According to r2SCAN, an O atom (bonded to 2 In and 1 Zn; to 3 In and 1 Zn without the defect; 2.99 Å from the defect) at interstitial H (charge +1; as a hydroxyl; nearest metals Zn at 2.4 Å, In at 2.6 Å, Zn at 2.8 Å, In at 2.9 Å and In at 2.9 Å) in amorphous oxide of In and Zn in the atomic ratio 2:1 (remark: not checked against measurements; a learned potential made the glass; without the cell's charged background, about 0.2 eV higher per unit of positive charge; with the core hole its sign may differ) has an O 1s binding energy shift in the initial-state approximation, relative to the O mean in the pristine film of -0.03 eV and an O 1s BE shift (initial state only, same atom, defective minus pristine) of 0.06 eV.
At the r2SCAN level, an O atom (bonded to 3 In and 1 Ga; 3.14 Å from the defect) at interstitial H (charge -1; as a hydroxyl; nearest metals In at 2.3 Å, In at 2.4 Å, In at 2.7 Å, In at 2.9 Å and In at 2.9 Å) in amorphous In-Ga oxide (In:Ga = 3:1) (remark: not checked against measurements; a learned potential made the glass; metals trap two of the electrons, and in HSE06 such forms are almost never as stable as charge +1; without the cell's charged background, about 0.2 eV higher per unit of positive charge; with the core hole its sign may differ) shows an O 1s binding energy shift in the initial-state approximation, relative to the O mean in the pristine film of -0.27 eV and an O 1s BE shift (initial state only, same atom, defective minus pristine) of -0.06 eV.